## TaZr3 [Pmm2]
LDA results
density of states within about 0.2 eV of the Fermi energy: 1.141 states/eV per atom
mean Fermi velocity ⟨vF⟩: 3.449 10⁵ m/s

## AsSiV6 [No. 200]
r2SCAN results
density of states within about 0.2 eV of the Fermi energy: 1.125 states/eV per atom